Q: What does r²SCAN+rVV10//rev-vdW-DF2 give for the reaction Mo(C6H6)* → Mo(cyclo[CCHCHCHCHCH])* + H* on Mo(111) (remark: this method puts whole depositions too far uphill)?
A: The reaction energy (each species adsorbed separately) is -0.26 eV.

Q: What does rev-vdW-DF2//r²SCAN+rVV10 give for the reaction [C4H10O3P]H* + Hf(NEtMe)4 → [C4H10O3P]Hf(NEtMe)3* + HNEtMe (Hf(NEtMe)4 = tetrakis(ethylmethylamido)hafnium) at a full inhibitor layer of butylphosphonic acid (bound by BuPO3H2 → PC4H10O3* + ½ H2; 5.7 per nm²), less one molecule per cell, on clean ruthenium (0001) surface (1.57 nm² supercell) (remark: not checked against measurements; a chelated product may be lower; a product has no bond to the surface, and might desorb; the reference layer relaxed to a lower form)?
A: The reaction energy (from the separated reactants to the adsorbed products) is -1.39 eV.